First-principles data

Calculations on the (100) surface of SiO2 in Pna21 (5.1 Å film) with PBE+D3(BJ) yield a conduction band minimum below the vacuum level of 2.72 eV. Measurements on SiO2 (amorphous) find an electron affinity of 0.9 eV (298 K).

Calculations on a two-dimensional structure of BrCl₅Ni₃ in #8 (2-layer slab) with rev-vdW-DF2 yield a max. atomic spin moment ms of 1.424 μB.

Calculations on CoNiB in Fmmm with r²SCAN yield a magnetic moment per atom of 0.49 μB per atom.

With GGA-PBE, we obtain for Tl2ScAlF8 in I4/mmm (remark: doubtful) a CBM effective mass of 0.53 m0.

Calculations on a substitutional vanadium impurity at the Ge site in ordered Ge₀.₅Sn₀.₅O₂ in #65 (substitution level 1/4) with GGA-PBE yield a calculated energy of the lowest unoccupied state relative to the highest occupied state of 0.409 eV.

With GGA-PBEsol, we obtain for Nb substituting for Hf in HfAu2 in I4/mmm (1 in 9) a N(E) within ~0.4 eV of EF of 0.470 states/eV per atom.

Calculations on the (11-20) surface of MgZn4S5 in R3m (5.8 Å film) with GGA-PBE yield a surface energy of 0.45 J/m2.

Calculations on the Ga₂Ge₂ScZr (010) surface in #38 (5.8 Å thick film) with GGA-PBEsol (remark: doubtful) yield a N(E) within ~0.2 eV of EF of 0.547 states/eV per atom.

Calculations on LiCaP in P-62m with GGA-PBEsol yield a volume per atom of 18.8 A^3/atom.

With GGA-PBEsol, we obtain for the bcc tantalum (001) surface (8.2 Å thick film) a work function of 3.88 eV. Experiment gives the (001) surface of Ta (Im-3m) a work function of 4.15 eV (single crystal, (001) face).

Calculations on the ordered W₀.₅Mo₀.₅Si₂ (100) surface in #65 (4.6 Å thick film) with GGA-PBEsol (remark: doubtful: it includes the strain energy of another functional's geometry) yield a surface energy of 2.46 J/m2.

Calculations on a two-dimensional structure of GaS₃Sb₃SeTe₂ in #8 (1-layer) with rev-vdW-DF2 (remark: doubtful) yield a conduction band minimum below the vacuum level of 5.40 eV.